Computed values

When the reaction CH3* → CH2* + H* on Mo(110) is calculated with RPBE//rev-vdW-DF2, the activation energy from the adsorbed reactant is 0.69 eV.